Computed values

Crystal & Space group & Method & Result \\
\hline
MgCdAlSi2N5 & P1 & HSE06 hybrid DFT & calculated smallest direct band-gap energy E$_g$,dir 4.33 eV; calculated band gap including spin-orbit coupling 3.90 eV; calculated density 4.36 g cm⁻³; energy above the lowest-energy combination of other phases 54 meV/atom \\
VSbO$_5$ & #2 & r2SCAN meta-GGA & modulus of elasticity in shear 32 GPa; E-modulus 82 GPa \\